formula  symmetry  system  method  remark  result
ordered Sn₀.₅GeSi₁.₅N₄  Pm, #6  -  PET-OMat-S (machine-learned potential)  -  volume 12.2 Å³/atom
Mg2CdHg3O6  R3  +1% biaxial strain in the (0001) plane  r2SCAN+rVV10  -  energy relative to the unstrained cell 0.955 meV/atom; mean in-plane stress, positive in tension 1.001 GPa
CoNiCuAl3  P3m1  -  MACE-MPA-0 (machine-learned potential)  -  elastic constant C44 57.40 GPa; Poisson's ratio (Hill average) 0.326; longitudinal speed of sound in a polycrystal 6.473 km/s; transverse speed of sound in a polycrystal 3.289 km/s; elastic Debye temperature 477.4 K
KS  P6̄2m, #189  -  PW91  -  calculated band gap 1.35 eV
Sn₂CuAg  P3m1, #156  -  MACE-MPA-0 (machine-learned potential)  -  elastic constant C11 56.82 GPa; elastic constant C12 51.23 GPa; elastic constant C13 50.45 GPa; elastic constant C33 63.98 GPa; elastic constant C44 -5.33 GPa
NiMo  P4/mmm, #123  -  DFT (PBEsol)  without LO-TO splitting  highest zone-center phonon 247 cm-1
Sr2TiNbO6  P4/mmm  -  BLYP  -  density of states within about 0.2 eV of the Fermi level 0.236 states/eV per atom
Cu₂SbBr  P3m1, #156  -  optB88-vdW  doubtful: it includes the strain energy of another functional's geometry  formation energy -0.04 eV/atom
ordered Ge₀.₅Si₀.₅P  P3m1, #156  at 0.5 GPa  DFT (LDA)  -  volume 22.1 Å³/atom
InY₃N₄  R3̄m, #166  -  SevenNet-0 (machine-learned potential)  -  shear modulus (Hill average) 60.70 GPa; Young's modulus (Hill average) 159.1 GPa; elastic constant C11 240.0 GPa; elastic constant C12 104.0 GPa; elastic constant C13 82.44 GPa; elastic constant C33 243.2 GPa
ordered Cd₀.₂₅Mg₀.₇₅O  Cm, #8  [010]–[001] shear strain: +3.6%  PBE0@PBE  -  calculated band gap 3.94 eV
Pb3Ti2SnO9  Pm  +2% biaxial strain in the (001) plane  PBE+U  -  hole mass (harmonic mean over directions) 0.636 m_e
MgO  Pm3̄n, #223  -  SevenNet-0 (machine-learned potential)  -  energy relative to the rocksalt structure 135.5 meV/atom
Ni₂SeO  P4/mmm, #123  -  LAK  doubtful  magnetic moment 0.89 μB/atom
SnSi₅C₆  Cm, #8  -  DFT (PBEsol)  -  calculated band gap 1.91 eV
IrCo2Al  P4/mmm  -  DFT (LDA)  -  density of states within about 0.2 eV of the Fermi level 1.306 states/eV per atom; mean Fermi velocity 2.422 10⁵ m/s; spin polarisation near the Fermi level 1.80 %; largest spin moment on one atom 0.151 μB